Simulation summary

hexagonal Y6MnSn2 (P-62m), (10-10) slab, 20.9 Å thick film by HSE06 => calculated bandgap 0.00 eV
monoclinic Ba3Mg3Au6Zn2Cd (C2) by SG4 => calculated bandgap 0.00 eV
Ti2Co3Cu3 (Fmmm) by LDA => calculated bandgap 0.00 eV
tetragonal SrPdRuGe2 (I-4m2) by r²SCAN+SOC => calculated bandgap 0.00 eV
ScAu8Ag2, (100)-cut slab, approximately 14 Å thick, indexed in the ordered unit cell, with Cu on the outermost Ag sites by r2SCAN => calculated bandgap 0.00 eV
tetragonal ZrPd3 (I4/mmm), (100) slab, 7.9 Å thick film by PBEsol => calculated bandgap 0.00 eV
orthorhombic Sc2Si3 (Fdd2) by N12-SX => calculated bandgap 0.00 eV
Ni2AgIn2, (0001)-cut slab, approximately 10 Å thick, indexed in the ordered unit cell, with Bi on the outermost In sites by PBEsol => calculated bandgap 0.00 eV
Zn3CuSn3SiP8 (C2) by PBEsol => calculated bandgap 0.00 eV
BaPdNiZn (R3m) by N12 => calculated bandgap 0.00 eV
V6Cr2Mo3In (Immm) by HSE06 => calculated bandgap 0.00 eV
CsMnBiCl6 (P312) by HISS => calculated bandgap 5.32 eV